## corundum-type vanadium sesquioxide (R-3c, No. 167), -0.5% biaxial strain in the (11-20) plane
GGA-PBEsol results
remark: doubtful
589 nm reflectivity: 50.88 %
refractive index n (λ = 589 nm): 2.236
extinction coefficient k at 589 nm: 2.781
refractive index n (λ = 193 nm): 2.338
extinction coefficient k at 193 nm: 1.077

## BaAu2SiS3Se (P1), on the lattice of BaAg2SiS3Se
GGA-PBEsol results
589 nm reflectivity: 33.69 %
refractive index n (λ = 589 nm): 3.598
extinction coefficient k at 589 nm: 0.748
refractive index n (λ = 193 nm): 2.007
extinction coefficient k at 193 nm: 1.929

## ordered Ba1.5Sr0.5NiPO6 (P-4m2, No. 115)
r²SCAN results
remark: doubtful: two programs disagree under PBEsol
589 nm reflectivity: 11.21 %
extinction coefficient k at 589 nm: 0.334

## Ga2RhV5 (P-4m2, No. 115)
LDA results
589 nm reflectivity: 57.64 %
refractive index n (λ = 589 nm): 3.220
extinction coefficient k at 589 nm: 3.550
refractive index n (λ = 193 nm): 1.342
extinction coefficient k at 193 nm: 2.108

## diphosphorus trisulfide (P21/m, No. 11)
SOGGA11 results
589 nm reflectivity: 54.73 %
refractive index n (λ = 589 nm): 3.496
extinction coefficient k at 589 nm: 3.267
refractive index n (λ = 193 nm): 1.593
extinction coefficient k at 193 nm: 1.762

## Ti3Nb3Ge2Si (P-62m)
rSCAN results
589 nm reflectivity: 62.74 %
refractive index n (λ = 589 nm): 3.076
extinction coefficient k at 589 nm: 4.051
refractive index n (λ = 193 nm): 1.822
extinction coefficient k at 193 nm: 2.396

## Co5IrMo2 (Amm2, No. 38), +1.5% shear strain between [010] and [100]
r²SCAN results
589 nm reflectivity: 67.82 %
refractive index n (λ = 589 nm): 5.639
extinction coefficient k at 589 nm: 5.100
refractive index n (λ = 193 nm): 0.958
extinction coefficient k at 193 nm: 2.422

## WMo4Si3 (I4/mcm), +0.75% shear strain between [100] and [001]
GGA-PBEsol results
589 nm reflectivity: 49.20 %
refractive index n (λ = 589 nm): 3.626
extinction coefficient k at 589 nm: 2.675
refractive index n (λ = 193 nm): 2.336
extinction coefficient k at 193 nm: 2.094